Simulation summary

Task: estimate the optB86b-vdW result for a neutral missing aluminum atom in Al₄CoRh₂ [P4/mmm] (28-atom supercell, referenced to the pure elements) (remark: doubtful: it includes the strain energy of another functional's geometry).
Answer: E_f 2.39 eV